Computed values

Q: What does r²SCAN give for an In atom (bonded to 5 O at 2.05 to 2.24 Å) (the higher in coupling of 2 such) in amorphous InGaZnO4 of low density (4.75 g/cm³) (defect-free, quenched sample 3) (remark: such values missed their lab check, which had only other elements; a learned potential made the glass)?
A: The quadrupole coupling C_Q of ¹¹⁵In is 143 MHz and the field-gradient asymmetry η is 0.69.

Q: What does HSE06 give for a Mn dopant on a La site in hexagonal La2O3 (space group P-3m1) (spin-polarized, total moment 3 μB at charge state +1 and 4 μB at charge state 0, not the lowest-energy structure but a metastable one at charge state +1) (remark: one charge is never the lowest (negative U); may be a broken-symmetry spin state)?
A: The mass-weighted displacement ΔQ between the charge states (+1/0) is 3.67 amu^½ Å and the largest displacement of an atom between the charge states (+1/0) is 0.20 Å.

Task: estimate the HSE06 result for Sb on Si's site in alpha-Si3N4 (space group P31c) (on the 6c site with 4 N neighbours at a mean 1.74 Å) (remark: this charge state isn't settled).
Answer: distance from the Sb atom to its nearest neighbour, N (charge -3) 2.07 Å, displacement of the Sb atom from the lattice site (charge -3) 1.74 Å, distance from the Sb atom to its nearest neighbour, N (charge -4) 2.13 Å, displacement of the Sb atom from the lattice site (charge -4) 0.62 Å, distance from the Sb atom to its nearest neighbour, N (charge -5) 2.19 Å and displacement of the Sb atom from the lattice site (charge -5) 0.60 Å

Task: estimate the optB88-vdW//r2SCAN+rVV10 result for the reaction [C2H5O]* + Hf(OtBu)4 → OtBu* + [C2H5O]Hf(OtBu)3 (Hf(OtBu)4 = tetrakis(tert-butoxo)hafnium) at a full inhibitor layer of ethanol (bound by EtOH → C2H5O* + ½ H2; 4.7 per nm²), less one molecule per cell, on bare copper(111) (1.48 nm² supercell) (remark: not checked against measurements).
Answer: reaction energy (from the separated reactants to the adsorbed products) -1.26 eV and reaction energy (from the separated reactants to the separated products) 0.06 eV

Task: estimate the rev-vdW-DF2 result for the band of the antisymmetric deformation of CH3 bonded to Si (4 modes per cell) at the reacting site after the step O-H* + O-SiMe2(NMe2)* → (O)2SiMe2* + HNMe2 (earlier: SiMe2(NMe2)2 binds at O-H and loses NMe2 as HNMe2) on amorphous SiO2 with 4.1 OH per nm² (1.5 nm² cell) (remark: not checked against measurements; one small patch, and a learned potential made the glass; the product may have lower forms).
Answer: infrared intensity (per cell, field normal to the surface) 4.2 km/mol

Q: What does r²SCAN give for B at the Σ5 (001) twist GB in fcc Ir (site of lowest segregation energy, one solute atom per 0.74 nm²)?
A: The shortest B-Ir distance from the solute is 2.10 Å, the Bader charge of the B solute is 0.35 e and the Voronoi volume of the B solute is 9.7 Å³.

Task: estimate the HSE06 result for a P dopant on an O site in sinoite (Si2ON2) (remark: a charge may not be stable; the carriers may be the host's own; the host's gap may be too narrow; not checked against measurements).
Answer: transition level above valence band (+3/+2) 0.53 eV and transition level below conduction band (+3/+2) 6.06 eV

Q: What does transition-state theory on CCSD(T)//PBE0-D3(BJ) give for the gas-phase reaction P(tBu)3 → PH(tBu)2 + Me2C=CH2 (remark: not checked against measurements)?
A: The log10 of the high-pressure rate constant in s⁻¹ (200 °C) is -17.0, the log10 of the high-pressure rate constant in s⁻¹ (300 °C) is -11.5 and the log10 of the high-pressure rate constant in s⁻¹ (400 °C) is -7.6.

Task: estimate the RPBE//PBE0-D3(BJ) result for the gas-phase reaction CH3C(CH2)NH2 → CH2C(CH2)NH2 + H (remark: not checked against measurements).
Answer: reaction enthalpy at 298 K 346.8 kJ/mol

Task: estimate the optB88-vdW//rev-vdW-DF2 result for an adlayer of CHC on Rh(111) (1.01 nm² cell) (remark: the surface itself rearranges).
Answer: mean formation energy per adsorbate (4.0 per nm², against CH4(g) and H2(g)) 2.62 eV, mean formation energy per adsorbate (5.0 per nm², against CH4(g) and H2(g)) 2.72 eV, mean formation energy per adsorbate (6.0 per nm², against CH4(g) and H2(g)) 2.80 eV, mean formation energy per adsorbate (7.0 per nm², against CH4(g) and H2(g)) 2.90 eV, mean formation energy per adsorbate (7.9 per nm², against CH4(g) and H2(g)) 3.10 eV and mean formation energy per adsorbate (8.9 per nm², against CH4(g) and H2(g)) 3.27 eV

Q: What does HSE06 on r2SCAN geometries give for an O atom (bonded to 2 In and 1 Ga; to 2 In and 2 Ga without the defect; 2.84 Å from the defect) at an O vacancy holding two H (charge 0; as two H on metals; the missing O was bonded to 1 In and 2 Ga; nearest metals Ga at 1.9 Å, In at 2.4 Å, In at 3.1 Å, Ga at 3.3 Å and Ga at 3.4 Å) in amorphous InGaO_x (In/Ga = 1/2) (remark: such values missed their lab check; a learned potential made the glass; includes a lasting rearrangement of the glass)?
A: The quadrupole coupling C_Q of ¹⁷O is 6.14 MHz.

Q: What does harmonic transition-state theory on rev-vdW-DF2 give for the reaction Ti(NH2)(Cp)* → TiCp(NH)* + H* on N/Ti-terminated TiN(100) (remark: this method missed its lab check on barriers)?
A: The log10 of the forward rate constant in s⁻¹ (200 °C) is 3.0, the log10 of the forward rate constant in s⁻¹ (300 °C) is 4.7, the log10 of the forward rate constant in s⁻¹ (400 °C) is 5.9 and the log10 of the backward rate constant in s⁻¹ (300 °C, per site at unit coverages) is 8.7.

Q: What does ωB97M(2) with measured sublimation enthalpies and rev-vdW-DF2's formation energy of the solid give for the reaction Nb(N(CH3)2)5(g) + Si2H6(g) → NbSi2(s) + 5 CH3NCH2(g) + 11/2 H2(g) (remark: the same calculation in ωB97M-V missed its lab check)?
A: The reaction enthalpy at 298 K is 3.34 eV.

Q: What does scalar-relativistic r2SCAN give for a two-atom system of uncharged Cl and Ti in free space (most stable electronic state found within the spin-unrestricted approach)?
A: The expectation value of S² (0.2 Å apart) is 3.75, the expectation value of S² (0.25 Å apart) is 0.75, the expectation value of S² (0.3 Å apart) is 0.75, the expectation value of S² (0.35 Å apart) is 0.75, the expectation value of S² (0.4 Å apart) is 0.75 and the expectation value of S² (0.45 Å apart) is 1.06.

Q: What does r2SCAN with semicore states give for an O atom (bonded to 1 Ga and 2 Zn at 1.83 to 1.97 Å) in a-In–Ga–Zn–O with cation ratio In:Ga:Zn = 1:3:6 (non-defective cell, melt-quench realization 4) (remark: such values missed their lab check; a learned potential made the glass)?
A: The quadrupole coupling C_Q of ¹⁷O is 6.33 MHz.

Q: What does r2SCAN+rVV10 give for a short-circuited IrAl(110)/ZrO2(001)/IrAl(110) capacitor with a ferroelectric Pca2_1 film (sharp-interface monodomain model, 8 cation planes, IrAl (CsCl prototype) strained to the film's in-plane cell, cubic fluorite reference for P) (remark: not checked against measurements; sensitive to the k-mesh)?
A: The out-of-plane electric field in the film (negative if it opposes the polarization) is 0.7 MV/cm.

Q: What does HSE06 give for a vacancy of B next to a vacancy of N in BN (space group F-43m) (charge +2, spin 1, about C3v symmetry, nucleus: N with 4 B at 1.56 to 1.58 Å, 2.47 Å from the atom with the most spin, mean of 6 alike)?
A: The principal ¹⁴N hyperfine value (smallest in size) is 1.75 MHz, the principal ¹⁴N hyperfine value (middle in size) is 1.77 MHz, the principal ¹⁴N hyperfine value (largest in size) is 5.16 MHz and the core-polarization part of the isotropic ¹⁴N hyperfine coupling is -1.02 MHz.

Task: estimate the r2SCAN+rVV10 result for the etch step (*Si)2(*SiCl)SiCl + CF2(g) → (*Si)2SiCl-CF2-*SiCl (CF2 inserting into the Si-Si dimer bond) on Si(100)-2×1 with the dangling bond of every dimer atom saturated by one Cl (1.18 nm² surface cell) (remark: not checked against measurements).
Answer: adsorption energy before reaction (negative if bound) -0.13 eV and reaction energy (from the separated reactants to the product) -2.30 eV

Task: estimate the RPBE on r2SCAN geometries result for substitutional Hf solute on the Ti site at the (0001) deformation fault (I2) in Ti (space group P63/mmc) (remark: not checked against measurements).
Answer: segregation energy (on the site nearest the fault plane, negative if bound) -0.031 eV

Task: estimate the r2SCAN+rVV10 result for La/Ta co-doped tetragonal ZrO2 (P42/nmc) with 6.25% La and 6.25% Ta on the cation sites (lattice-matched to the polar phase's (001) plane under +2% biaxial strain, own minimum-energy orientation, cation disorder from a single Zr28La2Ta2O64 SQS) (remark: the tetragonal cell is distorted, and is tetragonal only on average).
Answer: effective coordination number of O 2.9 and mean bond length of O 2.128 Å

Q: What does ωB97M-V//r2SCAN+rVV10 give for the reaction Zr* + 4 F* + 2 Hacac(g) → Zr vacancy + ZrF2(acac)2(g) + 2 HF(g) at a top Zr atom (originally bonded to 6 F) on beta-ZrF4 (-111) (1.80 nm² surface cell) (remark: r2SCAN+rVV10 missed its lab check on which materials etch)?
A: The overall reaction energy per atom removed is 2.14 eV.

Task: estimate the RPBE//rev-vdW-DF2 result for SiF2I on CsCl-structured RuSi(110), mixed Ru/Si termination (remark: the same calculation in rev-vdW-DF2 missed its lab check).
Answer: formation energy (against HF(g), SiH4(g), HI(g) and H2(g)) -3.75 eV

Task: estimate the optB88-vdW//r2SCAN+rVV10 result for an inhibitor layer of acetic acid (bound by AcOH + OH* → C2H3O2* + H2O) on amorphous Al2O3 surface with an OH density of 7.2 nm⁻² (1.11 nm² supercell) (remark: r2SCAN+rVV10 missed its lab check on layers' densities and losses; one patch of a glass that a learned potential made; the slab has a lower form).
Answer: reaction energy per added molecule (from 0 to 0.9 per nm²) -0.74 eV, reaction energy per added molecule (from 0.9 to 1.8 per nm²) -0.76 eV, reaction energy per added molecule (from 1.8 to 2.7 per nm²) -0.94 eV, reaction energy per added molecule (from 2.7 to 3.6 per nm²) -0.27 eV and reaction energy per added molecule (from 3.6 to 4.5 per nm²) 0.39 eV

Q: What does CCSD(T)//ωB97X-D3(BJ) give for NH2⁻ formation from gaseous P(NH2)2 by electron-induced ion-pair dissociation, leaving P(NH2)⁺ (remark: not checked against measurements)?
A: The thermochemical threshold energy at 0 K is 10.01 eV.